LaSn3 (110) [Pm-3m] contact on BN (0001) [P63/mmc], fit 2
functional: r²SCAN+rVV10 with HSE06 band edges
remark: this method failed a lab check: a barrier's change between two metals on one substrate
electron barrier: 1.52 eV
hole barrier: 4.00 eV